Simulation summary

r2SCAN+rVV10 predicts that a tetragonal-phase (P4mm) PbTiO3 (001) capacitor with a SrO-ended SrRuO3(001) lower electrode and an Al(001) upper electrode, shorted (17 cation planes thick, ending in TiO2, cubic perovskite SrRuO3 and fcc Al strained to fit the film, abrupt single-domain model, polarized away from the top interface, at the interface that the polarization points toward) (remark: not checked against measurements; an electrode reconstructed) has an interfacial Ti–O contact density (Ti in the film, O in the electrode) of 6.6 per nm², a shortest distance from a film titanium atom to an electrode oxygen atom of 1.80 Å, a mean separation of film Ti and electrode O atoms in contact across the interface of 1.80 Å, an interfacial O–Sr contact density (O in the film, Sr in the electrode) of 26.6 per nm², a shortest distance from a film oxygen atom to an electrode strontium atom of 3.01 Å and a mean separation of film O and electrode Sr atoms in contact across the interface of 3.01 Å.